hybrid DFT (HSE06) predicts that CaRh2GaGe (100) in I4mm, #107 (10.4 Å film) has an electronic density of states near the Fermi level (within about 0.2 eV) of 0.411 states/eV per atom.